Simulation summary

| Compound | System | Functional | Remark | Result |
|---|---|---|---|---|
| gas-phase dissociative electron attachment e⁻ + IrCp(CO)(SMe2) → Ir(CO)(SMe2)⁻ + Cp | - | B2GP-PLYP-D3(BJ)//ωB97X-D3(BJ) | not checked against measurements | thermodynamic threshold (T = 0 K) 2.72 eV |
| second transition state in the aqueous cleavage of the Ga-P bond of Ga(OH)2(H2O)-PH2 (a cluster model of GaP) by acetic acid | 3 further explicit waters, etchant at 1 mol/L, a path on which the metal first binds the new group; at this point: H transfer | ωB97M-V/SMD//B3LYP-D4 | - | Wiberg bond order (WBO) of the gallium–phosphorus bond to the leaving group 0.78; charge of the central Ga in Knizia's intrinsic atomic orbital scheme 1.15 e; IAO atomic charge on the departing P atom 0.04 e |